* (201) Hf₃O surface [Cmmm]: r²SCAN work function 3.68 eV
* AlSbTeZn [Pmn2₁]: r²SCAN bulk modulus 52 GPa
* LaAgTa2O7 [Imma]: r²SCAN density 8.12 g/cm³, energy above competing phases 18 meV/atom, cohesive energy 6.79 eV/atom
* Na3Ge3SbSi2O14 [P321]: r²SCAN volume 12.3 Å³/atom
* B₂PtTi₂ [Cmmm]: r²SCAN formation energy -1.02 eV/atom
* OsPdRe₂Ti₄ [P4/mmm]: r²SCAN calculated band gap 0.00 eV
* CrMg₂₄O₃₂V₃Zn₄ [I4/mmm]: r2SCANh density 4.30 g/cm³, energy above competing phases 72 meV/atom
* Mg₄NaTi [Pmma]: r2SCAN+rVV10 shear modulus 20 GPa, Young's modulus 51 GPa